Calculated properties

r2SCAN run on ordered Si0.5Ge0.5 (space group #160) finished: lattice constant a = 3.924 Å, lattice constant c = 67.25 Å, density = 3.916 g/cm³, mean distance to the nearest neighbour = 2.390 Å
PBEsol run on Sn3GeSi2N8 (space group Imm2) finished: lattice constant a = 5.977 Å, lattice constant b = 6.068 Å, lattice constant c = 8.493 Å, density = 6.436 g/cm³, mean distance to the nearest neighbour = 1.948 Å, shortest distance from Si to its first shell of neighbours = 1.863 Å
PBEsol run on Zn2SSe (space group P3m1), at 0.5 GPa finished: lattice constant a = 3.872 Å, lattice constant c = 6.366 Å, density = 4.858 g/cm³, mean distance to the nearest neighbour = 2.347 Å, shortest distance from Zn to its first shell of neighbours = 2.316 Å, longest distance from Zn to its first shell of neighbours = 2.440 Å
PBE run on intermetallic RhNi2Al6 (space group #12), at 15 GPa finished: lattice constant a = 7.795 Å, lattice constant b = 5.703 Å, lattice constant c = 6.319 Å, density = 4.903 g/cm³, mean distance to the nearest neighbour = 2.380 Å, mean distance from the Ni site to its 10 nearest neighbours = 2.449 Å